Computed values

At the r2SCAN meta-GGA level, Sn on Hf's site next to Sn on Hf's site in monoclinic HfO2 (P21/c) (charge 0) shows a Bader charge of Hf (one atom 3.2 Å from the defect's centre) of 2.65 e, a Bader charge of O (mean over 2 atoms 3.2 Å from the defect's centre) of -1.32 e, a Bader charge of O (one atom 3.7 Å from the defect's centre) of -1.33 e, a Bader charge of O (one atom 3.8 Å from the defect's centre) of -1.34 e, a Bader charge of Hf (one atom 4.2 Å from the defect's centre) of 2.65 e and a Bader charge of Hf (one atom 4.4 Å from the defect's centre) of 2.65 e.
At the r2SCAN on r2SCAN+rVV10 geometries level, a Hf atom (in Cl2HHfSe; bonded to 2 Cl and Se, and to 2 O of the surface) of the adsorbed product of the step O-HfCl3* + H2Se → O-HfCl2(SeH)* + HCl (earlier: HfCl4 binds at O-H and loses Cl as HCl) on α-cristobalite SiO₂ (101) with silanol number αOH = 4.9 nm⁻² (single silanols) (adsorption density 0.61 nm⁻²) (remark: the product may have lower forms) shows a Bader charge of Hf (ground state) of 2.39 e, a Bader charge of Hf (with the core hole, counting its charge) of 2.38 e and an adsorbate's gain of Bader electrons with the core hole (which overstates the charge transfer) of 0.29.
According to r2SCAN meta-GGA, a Hf atom (bonded to 6 O at 1.98 to 2.40 Å; 3.4 Å into the monoclinic HfO2(010) from the electrode's outer plane) in a stack of (010)-oriented monoclinic HfO₂ between two (001)-oriented TiN electrodes with O added at an areal density of 3.7 nm⁻² (remark: one small model of the interface) has a Bader charge of Hf (ground state) of 2.67 e and a gain of electrons on the atom with a core hole (in the bands within about 1 eV of the Fermi level) of 0.30.
According to r2SCAN meta-GGA, a zirconium–oxygen divacancy (Vac(Zr)–Vac(O)) in monoclinic HfZrO₄ (Pc) (polar orthorhombic polymorph, (001) planes occupied alternately by hafnium and zirconium, defect of net charge -2 at the oxygen position 2.04 to 2.16 Å from 2 Zr and 2.13 Å from 1 Hf) has a Bader charge of Hf (one atom 3.5 Å from the defect's centre) of 2.64 e, a Bader charge of Zr (one atom 3.5 Å from the defect's centre) of 2.63 e, a Bader charge of O (one atom 3.8 Å from the defect's centre) of -1.36 e and a Bader charge of Hf (one atom 4.0 Å from the defect's centre) of 2.63 e.